BaP₂Rh₂ (space group No. 139), Ir at the Rh position (Ir_Rh), 1 in 10 by MACE-MPA-0 (machine-learned potential) → substitutional energy 0.30 eV